Calculated properties

- MnCoAl2 (I4/mmm, No. 139): DFT (r2SCAN) ΔEf -0.35 eV atom⁻¹
- Ti5Te4 (I4/m): DFT (r2SCAN) elastic shear modulus 28 GPa, modulus of elasticity in tension 69 GPa
- Zr4O6(OH)4·H2O (C2/c): DFT (r2SCAN) bulk modulus 74 GPa
- α-gallium fluoride: optB86b-vdW net spin moment 0.00 μB/atom
- Bi16Se3 (R-3m, No. 166), (0001) surface plane: optB88-vdW E_surf 0.24 J/m2
- V4Au2C3 (C2/m): DFT (r2SCAN) elastic shear modulus 84 GPa, modulus of elasticity in tension 221 GPa
- CeSbSe (P4/nmm): DFT (r2SCAN) average volume per atom 27.2 A^3/atom
- YIn5(BO3)6 (P-3, No. 147): DFT (r2SCAN) bulk modulus 169 GPa
- Ba2Bi2O5 (Pbam, No. 55): HSEsol theoretical direct band gap 1.75 eV, ρ 8.15 g/cm3, energy relative to the most stable decomposition products 25 meV/atom
- LiCaB9 (C2/m, No. 12), (11-2) surface plane: DFT (r2SCAN) E_surf 1.93 J/m2
- AlTiO3 (P-1, No. 2): r2SCAN+U ρ 4.23 g/cm3, energy relative to the most stable decomposition products 33 meV/atom
- Cu2Ga4(NH3)2Se7 (Imm2, No. 44): rev-vdW-DF2 net spin moment 0.00 μB/atom
- Mg4InGa7Te16 (P-4, No. 81): DFT (r2SCAN) average volume per atom 33.2 A^3/atom
- La3GeC (Pnma, No. 62), (001) surface plane: DFT (r2SCAN) (remark: perhaps lowered by a distortion) E_surf 0.69 J/m2
- HfGe2 (hafnium digermanide) (I41/amd, No. 141): DFT (r2SCAN) bulk modulus 121 GPa
- K4Zr3Se6 (R-3m), compare: mixture: RPBE against the same mixture relaxed again RPBE reaction energy for formation from the competing phases 144 meV/atom